First-principles data

Bi2S2Se, As substituting for Se in a sheet, 1 in 7; DFT (r2SCAN); substitution energy 2.0 eV
AlAsBa2Pd6 [R-3m], indium-for-aluminum substitution (In_Al), 1 out of 4; MACE-MPA-0 (machine-learned potential); substitution energy 0.7 eV
D022 VAl3 [I4/mmm], Bi substituting for Al (site 1 of 2), 1 in 27; DFT (r2SCAN); substitution energy 3.4 eV
MoTa2Ti [Immm], tin-for-tantalum substitution (Sn_Ta), 1 out of 18; r2SCAN+rVV10 (remark: doubtful: it includes the strain energy of another functional's geometry); substitution energy -0.3 eV
NbW4Zr [F-43m], tantalum-for-zirconium substitution (Ta_Zr), 1 out of 4; SCAN (remark: doubtful: it includes the strain energy of another functional's geometry); substitution energy 0.8 eV
AlIn2P3 [C222_1], tin-for-indium substitution (Sn_In) (site 1 of 2), 1 out of 8; PET-OMat-S (machine-learned potential); substitution energy 0.7 eV
Al3MgZr12 [P4/mmm], indium-for-aluminum substitution (In_Al) (site 2 of 2), 1 out of 6; DFT (PBEsol); substitution energy 0.1 eV
Hf2TiMoN2 [Amm2], O substituting for N (next to 4 Hf, 1 Mo and 1 Ti), 1 in 8; DFT (r2SCAN); substitution energy -1.1 eV